[PET-OMat-S (machine-learned potential)] PuGe in Pnma, No. 62, +1.5% biaxial strain in the (100) plane, other dimensions held (remark: doubtful: it relaxed to a cell whose proportions differ from the given one's by over 8%): total energy per atom referenced to zero strain = 4.726 meV atom⁻¹, average in-plane stress (tensile positive) = 2.024 GPa
[rVV10] C₁₀H₆Ga₂F₄N₄ in C2/m, No. 12, -1.5% uniaxial strain along [001]: total energy per atom referenced to zero strain = 0.040 meV atom⁻¹, uniaxial stress (+ tensile, − compressive) = -0.079 GPa